an O vacancy with added NH near the interface of amorphous SiO2 on amorphous InGaZnO4, 2.2 Å into the amorphous InGaZnO4 from interface 1 / HSE06 hybrid DFT (remark: one site in one model; a metastable level; the passivant doesn't stay bonded at the defect; the defect moves or rebonds away from this site; includes a wider rearrangement of the stack; this method missed its lab check) / Fermi level above the amorphous InGaZnO$_4$ VBM at which charge states +3 and +2 have equal formation energy 1.57 eV
pristine (111) facet of Au, ordered monolayer of the carboxylic acid C7H5F9O2 (R-COOH → RCOO* + ½ H2, R = 1H,1H,2H,2H-perfluorohexyl), 2.75 molecules per nm², 1 per cell / rev-vdW-DF2 (remark: this kind of calculation missed its lab check; such tilts were far too large; without the herringbone reconstruction) / tilt angle of the tails relative to the surface normal 58 deg
cubic CoSi$_2$ (space group Fm-3m), Fe-for-Si substitution, rich limits set by the pure elements or spontaneous vacancies, ignoring other compounds / RPBE on r²SCAN geometries (remark: not checked against measurements) / dissolution energy of Fe from bulk Fe (Co-rich) 0.20 eV / dissolution energy of Fe from bulk Fe (Si-rich) 0.82 eV
TaN (space group P-62m), Fe migration by the interstitial mechanism / r2SCAN meta-GGA / Q$_B$(Fe, TS) from Bader charge analysis -0.16 e / μ(Fe) at the transition state 0.4 μB / relaxation volume at the saddle point 14.7 Å³ / shortest Fe-N interatomic distance at the saddle point 1.81 Å / shortest Fe-Ta interatomic distance at the saddle point 2.10 Å